DFT results

Task: estimate the PBEsol result for InGaTe (space group P3m1) (-2% uniaxial strain along [0001]) (remark: without LO-TO splitting).
Answer: highest Γ-point phonon frequency 136 cm^-1

Q: What does LDA give for LaNiPdAs2 (space group I-4m2, No. 119) (+1.5% biaxial strain in (110), no Poisson relaxation)?
A: The density of states within about 0.2 eV of the Fermi energy is 0.423 states/eV per atom.

Q: What does PET-OMat-S (machine-learned potential) give for ZrNbN2 (space group Pmma)?
A: The ΔH_f is -1.39 eV per atom.

Q: What does SevenNet-l3i5 (machine-learned potential) give for TbRu2B2 (space group I4/mmm, No. 139)?
A: The ΔH_f is -0.52 eV per atom.

Q: What does HSE06 give for InAl2P2As (space group I-4m2, No. 119)?
A: The theoretical energy band gap is 2.22 eV.

Q: What does rVV10 give for P2Te5 (space group C2/m, No. 12) (cell parameters taken from As2Te5)?
A: The minimum optical phonon frequency ω_min at the Γ point (imaginary modes negative) is 39.49 cm^-1.

Q: What does HSE06 give for Co2Ni3Ru3 (space group Immm)?
A: The magnetic moment per atom is 1.53 μB/atom.

Q: What does LDA give for CdHg2SeTe2 (space group I-4m2, No. 119)?
A: The ΔH_f is -0.22 eV per atom.